Simulation summary

Compound & Space group & System & Functional & Remark & Result \\
\hline
cubic BAs & F-43m & interstitial Mn & hybrid DFT (HSE06) & - & d_min(Mn–B), q = +2 2.14 Å; d_min(Mn–B), q = +1 2.10 Å; d_min(Mn–B), q = 0 2.06 Å; d_min(Mn–B), q = -1 2.07 Å \\
a shorted capacitor of polar (Pca21) HfO2 (111) between Ru(0001) electrodes & - & 6 cation planes thick, hcp Ru strained to fit the film, abrupt single-domain model, polarization counted from cubic fluorite, with 1/2 O added and 1/2 H added for each outermost cation at its top interface, at the bottom electrode & RPBE on r2SCAN+rVV10 geometries & the same calculation in r2SCAN+rVV10 missed its lab check; includes any change in the interface's bonding & Φ_n(P away from electrode) − Φ_n(P toward electrode) -0.17 eV \\
planar-constrained hexagonal h-GaN with 8.33% of the cations replaced by Mg and 8.33% by Zr & - & pinned to the wurtzite polymorph's (0001) surface mesh, biaxial in-plane strain of 0%, cation disorder from a single Ga₄₀Mg₄Zr₄N₄₈ SQS & HSE06 on r2SCAN+rVV10 geometries & not checked against measurements & ΔE relative to the wurtzite film 435.1 meV per formula unit \\
Bi3SbTe6 & R-3m & interstitial P, an ordered alloy & DD-RSH-CAM & a lower state may be missing; spin-orbit coupling matters here, and is left out; a charge may not be stable; this method missed its lab check & transition level ε(1−/3+) measured from the VBM 0.26 eV; transition level ε(1−/3+) measured down from the CBM 0.30 eV \\
Ti3SiC2 & P63/mmc & O trapped at a vacancy of Ti, the lowest of the inequivalent Ti sites, O next to 3 Ti, one Si atom moved from its own site to a site of Ti & DFT (r2SCAN) & - & nearest O–Ti separation 1.97 Å; distance from O to the nearest ideal Si lattice site (vacant) 0.96 Å \\
Ge dangling bond (backed by two Ge and one O) with added O near the interface of GeO2 on Ge(001) & - & 0.8 angstroms inside the germanium from interface 1 & HISS & one site in one model; a lower structure may be missing; the passivant also bonds to other atoms; includes a wider rearrangement of the stack; its depth differs with its charge; the same calculation in HSE06 missed its lab check & Fermi energy relative to the Ge VBM at which charge states +1 and -1 are equally stable 0.33 eV \\
monoclinic ZrO2 & P21/c & Nb on Zr's site, net spin 1 μB at charge 0 and 2 μB at charge -1 & hybrid DFT (HSE06) & the host also self-traps holes; such energies were too low in their lab check & vertical emission energy for radiative capture of a hole by the defect in charge state -1 3.58 eV \\
regular Si-Si bond with added NH near the interface of SiO2 on Si0.5Ge0.5(001) strained to Si & - & 1.6 angstroms inside the Si₀.₅Ge₀.₅ from interface 1 & hybrid DFT (HSE06) & one site in one model & total spin moment in charge state 0 0.00 Bohr magnetons \\